1. thermal atomic layer deposition of NbSi2 from Nb(CH3)3Cl2 followed by SiH3Cl on the Si-terminated NbSi2(10-12) surface, doses: 10 Pa for 2 s then 100 Pa for 10 s, with 5 s purges: a mean-field microkinetic model on RPBE//rev-vdW-DF2 (worse than guessing on published processes) (remark: this model missed its lab check; the model has no sink for the precursor's carbon, so any that stays limits growth; some by-products' volatility is assumed; saturation is unsure, as dense layers rebuild the surface; no growth of NbSi2; that may be false, as this functional puts deposition too far uphill) net areal density of Nb atoms added per cycle at 100 °C 0.00 atoms/nm², net areal density of Si atoms added per cycle at 100 °C 0.00 atoms/nm², net areal density of Nb atoms added per cycle at 200 °C 0.00 atoms/nm², net areal density of Si atoms added per cycle at 200 °C 0.00 atoms/nm², net areal density of Nb atoms added per cycle at 300 °C 0.00 atoms/nm², net areal density of Si atoms added per cycle at 300 °C 0.00 atoms/nm²